Simulation summary

HSE06-D3(BJ)//r2SCAN+rVV10 predicts that the reaction O-H* + (O)2SiHCl* → (O)3SiH* + HCl (later ligand exchange; following O-H* + SiHCl3 → O-SiHCl2* + HCl and then O-H* + O-SiHCl2* → (O)2SiHCl* + HCl; the grafted Si is bonded to two O of the surface) on OH-terminated amorphous SiO₂ (4.1 OH/nm²) (1.45 nm² simulation cell) (remark: not checked against measurements; may be largely strain; one patch of a glass that a learned potential made) has a reaction energy to the separated products of 2.02 eV, an E_rxn, adsorbed final state, no desorption of 1.79 eV and an energy needed to release the adsorbed product into the gas phase of 0.24 eV.
rev-vdW-DF2 predicts that the reaction CHCCHCHCHC* → CHCCH* + CHCHC* on Si-terminated IrSi(011) (axes b < a < c) (remark: not checked against measurements) has a ΔE of reaction with adsorbates at infinite separation of 0.19 eV.
r2SCAN+rVV10 gives the etch step (*Si)SiF3 + F(g) → *Si• + SiF4(g) (F• breaking the last Si-Si back bond; once the site has reacted with 2 HF) on Si(111) terminated with one H per outermost Si atom (in-plane supercell area: 1.15 nm2) (remark: not checked against measurements) a reaction energy ΔE = E(separated products) − E(separated reactants) of -4.59 eV.
RPBE//rev-vdW-DF2 gives CHNH(ads) → HCN(ads) + H(ads) on Al-terminated Al₃Ti(110) (remark: not checked against measurements) a ΔE of reaction with adsorbates at infinite separation of 0.18 eV.